DFT results

compound  symmetry  method  volume per atom [Å³ per atom]
O₄SnTi  Pc, No. 7  r²SCAN  11.2